Computed values

| compound | space group | functional | remark | result | experiment |
|---|---|---|---|---|---|
| NbVSe4 | P-6m2 | DFT (r2SCAN) | - | largest local moment 1.12 μB; saturation magnetisation μ_0M_s 0.17 T; unsigned degree of spin polarisation at E_F 18 %; energy gain of the FM state over the most stable alternative spin configuration 25 meV per magnetic atom | - |
| Li2YAl | Cmcm | DFT (PBE) | - | total magnetic moment per atom 0.00 μB/atom | - |
| MgMnS2 | Pnnm | r2SCAN+rVV10 | - | largest local moment 4.30 μB; saturation magnetisation μ_0M_s 0.00 T; energy gain of the FM state over the most stable alternative spin configuration -100 meV per magnetic atom | - |
| YPtGe | Cmc2_1 | DFT (r2SCAN) | - | average volume per atom 19.7 Å^3/atom | - |
| In2BiPo2 | P-3m1 | r2SCAN+rVV10 | - | total magnetic moment per atom 0.00 μB/atom | - |
| α-MoSi2 | - | the RPA on formation and cohesion (on PBEsol's orbitals) | - | random-phase-approximation (RPA) formation energy -0.46 eV atom⁻¹; cohesive energy E_coh from ACFDT-RPA 5.49 eV atom⁻¹ | formation enthalpy -131.9 kJ/mol (tetragonal) |
| Cs2SeCl6 | Fm-3m | hybrid DFT (HSE06) | - | calculated smallest valence-to-conduction band separation at the same k-point 3.50 eV | - |
| mottramite (PbCuVO4(OH)) | - | a study of an altermagnet's splitting in HSE06 (with r2SCAN's k-mesh correction) | from a coarse k-mesh | mean altermagnetic spin-splitting energy calculated with the HSE06 hybrid functional 0.013 eV | - |